DFT (LDA) run on orthorhombic niobium tungsten molybdenum carbide (NbW2MoC4) [Cmm2] finished: density of states within about 0.2 eV of the Fermi level = 0.369 states/eV per atom
r2SCAN+rVV10 run on monoclinic intermetallic LaRhGa [C2/m], using the LaCuGa cell parameters finished: density of states within about 0.2 eV of the Fermi level = 0.708 states/eV per atom
DFT (LDA) run on PdAl3 [P21/m] finished: density of states within about 0.2 eV of the Fermi level = 0.293 states/eV per atom
GW (G₀W₀@PBEsol) run on cubic intermetallic LaAl [Pm-3m] finished: density of states within about 0.2 eV of the Fermi level = 0.274 states/eV per atom, mean Fermi velocity = 5.629 10⁵ m/s
r2SCAN+SOC run on tetragonal cadmium tin sulfide (Cd4SnS5) [I4/mmm] finished: density of states within about 0.2 eV of the Fermi level = 0.084 states/eV per atom
DFT-HSE06 run on Pt4NbW3 [I4/mmm] (remark: doubtful) finished: density of states within about 0.2 eV of the Fermi level = 0.442 states/eV per atom
DFT (LDA) run on Heusler TaNi2Al finished: density of states within about 0.2 eV of the Fermi level = 0.559 states/eV per atom, mean Fermi velocity = 3.606 10⁵ m/s
DFT-r2SCAN run on Sc3Pd2Cu [P4/mmm] finished: density of states within about 0.2 eV of the Fermi level = 0.621 states/eV per atom
HISS run on HfTaTi2N4 [Cmmm], on the lattice of HfZrTi2N4 (remark: doubtful: the k-mesh, or the interpolation on it, may be too coarse) finished: density of states within about 0.2 eV of the Fermi level = 0.392 states/eV per atom
r2SCAN+SOC run on tetragonal scandium hafnium aluminum carbide (Sc2HfAlC) [P4/mmm] finished: density of states within about 0.2 eV of the Fermi level = 0.373 states/eV per atom
DFT-PBEsol run on orthorhombic W2Ru2CN [Imm2] finished: density of states within about 0.2 eV of the Fermi level = 0.622 states/eV per atom, Drude plasma energy (mean over directions) = 3.534 eV, resistivity times mean free path, ρλ (mean over directions) = 13.92 10⁻¹⁶ Ω m²
DFT (LDA) run on monoclinic hafnium titanium telluride (Hf2TiTe6) [C2/m] finished: density of states within about 0.2 eV of the Fermi level = 0.370 states/eV per atom
LAK run on MoCu [Amm2], on the lattice of MoAg finished: density of states within about 0.2 eV of the Fermi level = 0.639 states/eV per atom
HSE12 run on ScIr2Ga [Fm-3m] finished: density of states within about 0.2 eV of the Fermi level = 0.059 states/eV per atom
DFT-r2SCAN run on ZrW2Si6 [C222] (remark: doubtful: the average over energy may be far from the value at the Fermi level itself, and can even change the other way) finished: density of states within about 0.2 eV of the Fermi level = 0.228 states/eV per atom
revTPSS run on TiO [P-6m2] finished: density of states within about 0.2 eV of the Fermi level = 0.033 states/eV per atom
DFT (LDA) run on hexagonal intermetallic YPd2Al3 [P6/mmm] finished: density of states within about 0.2 eV of the Fermi level = 0.394 states/eV per atom
DFT-PBEsol run on tetragonal ordered Ta0.5Nb0.5Al3 [P4/mmm], using the TaNbW6 cell parameters finished: density of states within about 0.2 eV of the Fermi level = 0.998 states/eV per atom
DFT-r2SCAN run on tetragonal sodium manganese selenide (NaMnSe2) [I-4m2] finished: density of states within about 0.2 eV of the Fermi level = 0.359 states/eV per atom, mean Fermi velocity = 3.991 10⁵ m/s, spin polarisation near the Fermi level = 99.97 %, largest spin moment on one atom = 4.036 μB
vdW-DF2 run on tetragonal intermetallic BaInGa3 [I-4m2] finished: density of states within about 0.2 eV of the Fermi level = 0.375 states/eV per atom
DFT (LDA) run on orthorhombic intermetallic IrCu2Al4 [Cmmm] finished: density of states within about 0.2 eV of the Fermi level = 0.234 states/eV per atom
DFT-HSE06 run on monoclinic GeSbTe3 [P21/m], pressure: 0.5 GPa (remark: doubtful) finished: density of states within about 0.2 eV of the Fermi level = 0.467 states/eV per atom
DFT-PBEsol run on cubic magnesium hafnium nitride (MgHf3N4) [Pm-3m], [001]–[110] shear strain: +3.6% finished: density of states within about 0.2 eV of the Fermi level = 0.150 states/eV per atom, energy relative to the unstrained cell = 7.577 meV/atom, shear stress = 6.108 GPa
HSE12 run on cubic intermetallic TiRuCu4 [F-43m] finished: density of states within about 0.2 eV of the Fermi level = 0.567 states/eV per atom